Simulation summary

gaseous MoCpH(CO)2⁺, doublet, cation of: dicarbonyl(cyclopentadienyl)hydridomolybdenum | ωB97X-D3(BJ) | Hirshfeld spin population on the terminal H atom bonded to the central Mo: 0.01 | Hirshfeld spin density on each carbonyl ligand: 0.05